At the SOGGA level, Tl2PdNaF6 (I4/mmm, No. 139) shows an E_form of -1.7 eV per atom.